DFT results

Formula; Symmetry; Functional; Remark; Result
AuPS4; P-1, no. 2; optB86b-vdW; -; calculated bandgap energy 0.94 eV
Sr2NiRhO6; Fm-3m, no. 225; r2SCAN; -; net magnetic moment μ 0.00 μB/atom
Co2F7; P-1, no. 2; r2SCAN+U; the magnetic order is undecided; "highest magnetic moment on any atom 3.27 μB; volume magnetization μ0M 0.10 T; energy gain of the FM state over the most stable alternative spin configuration -131 meV per magnetic atom"
Cs2CaCrF6; P4/mmm; r2SCAN+U; -; V/N 17.2 Å³ per atom